1. BaZnSeS in P2/m: DFT-LDA E_f -1.34 eV atom⁻¹